We ran r2SCAN + spin-orbit coupling on p-type transport in Rb3(CO3)F (R-3c, #167) (remark: The holes are so heavy that they may hop rather than move in bands, which the calculation assumes) and found that its absolute Seebeck coefficient S(T = 300 K) at doping level N = 1e+18 cm⁻³ is 715 μV K⁻¹, its absolute Seebeck coefficient S(T = 300 K) at doping level N = 1e+19 cm⁻³ is 517 μV K⁻¹, its absolute Seebeck coefficient S(T = 300 K) at doping level N = 1e+20 cm⁻³ is 319 μV K⁻¹ and its absolute Seebeck coefficient S(T = 300 K) at doping level N = 1e+21 cm⁻³ is 127 μV K⁻¹.